[r²SCAN] MgCd₂S₂Se (1 0 0) surface (Imm2, #44), 4.1 Å thick layer: ionization potential = 6.30 eV
[HSE06] Ba₃Pd₂Ga₂ (1 0 0) surface (Immm, #71), 10.9 Å thick layer: electronic DOS in a window of about ±0.2 eV centered on the Fermi energy = 0.540 states/eV per atom
[N12] Zr₆CO₂ (101̄0) surface (P3̄1m, #162), 19.5 Å thick layer (remark: doubtful: it includes the strain energy of another functional's geometry): γ_surf = 1.75 J/m^2
[HSE06] CoCu3Al4 (P4/mmm): computed band gap = 0.00 eV
[HISS] Mo₄SSe₂Te₅ (P3m1, #156): computed largest energy gap near the Fermi level = 0.395 eV, computed occupied-unoccupied gap = 0.395 eV
[r²SCAN] BaPt₃ (112̄0) surface (R3̄m, #166), 4.5 Å thick layer: electronic DOS in a window of about ±0.2 eV centered on the Fermi energy = 0.524 states/eV per atom
[HSE06] TaFePt₂ (1 0 0) surface (I4/mmm, #139), 7.7 Å thick layer: electronic DOS in a window of about ±0.2 eV centered on the Fermi energy = 0.491 states/eV per atom, spin polarization near E_F = -22.68 %, maximum local spin moment = 3.557 Bohr magnetons
[PET-OMAD-S (machine-learned potential)] NbW₂Mo₄ (1 0 0) surface (I4mm, #107), 4.7 Å thick layer (remark: doubtful: the cell's symmetry or starting geometry may have kept it from a lower structure): γ_surf = 3.65 J/m^2
[PBEsol] AuSn₄Sb₃ (Pmn2₁, #31): Θ_D (elastic) = 148.1 K
[HSE06] La₂Ni₃AuAs₄ (P4̄m2, #115): electronic DOS in a window of about ±0.4 eV centered on the Fermi energy = 0.320 states/eV per atom
[HSE06] FeNi₅ (1 1 0) surface (P4/mmm, #123), 10.4 Å thick layer (remark: doubtful: the cells may be in different spin or electronic states, so their differences needn't come from the stated change): net magnetic moment μ = 1.24 μB per atom
[vdW-DF2] LiSr₃Ru₂O₉ (P3̄, #147), tungsten-on-strontium substitution (site 1 of 2), 1-in-9 replacement (remark: doubtful: it includes the strain energy of another functional's geometry): ΔE_sub = 4.15 eV
[LDA] LiBaBi (1 0 0) surface (P4/nmm, #129), 14.9 Å thick layer: electron affinity = 2.32 eV
[r²SCAN] Pd₁₂CuIn₃ (P4/mmm, #123), cadmium-on-indium substitution (site 1 of 2), 1-in-6 replacement: electronic DOS in a window of about ±0.4 eV centered on the Fermi energy = 0.775 states/eV per atom
[PBEsol] Rb₂Ag₂HfTe₄ (C222, #21): atomic volume = 33.5 A^3/atom
[PBEsol] SnGe4Si (I-4m2), (100) surface, 8.2 Å film, hydrogen-capped: ionization potential = 4.36 eV